Within rev-vdW-DF2//r2SCAN+rVV10, the reaction Si-H* + SiCl4 → Si-Cl* + SiHCl3 on Si(100)-(2×1):H with one H per dimer atom (1.18 nm² supercell) (remark: r2SCAN+rVV10 missed its lab check on barriers) is found to have an activation barrier from the adsorbed state of 1.51 eV and a transition-state level, with the zero of energy at the separated reactants of 1.22 eV.
Within r2SCAN+rVV10, the reaction O-H* + O-SiPh(OMe)2* → (O)2SiPh(OMe)* + MeOH (later ligand exchange; following O-H* + SiPh(OMe)3 → O-SiPh(OMe)2* + MeOH; the grafted Si is bonded to one O of the surface) on a-SiO2 surface, OH coverage 4.1 nm⁻² (1.45 nm² surface cell) (remark: this method missed its lab check on barriers; a lower path may exist; may be largely strain; one patch of a glass that a learned potential made) is found to have an activation energy E_a of 1.76 eV and a barrier for the back reaction of the adsorbed products of 0.78 eV.